formula & space group & theory & average of the 6 shortest interatomic distances from the Se site [Å] \\
\hline
Ca4SnGeSe6 & C2/m & DFT-HSE06 & 2.961 \\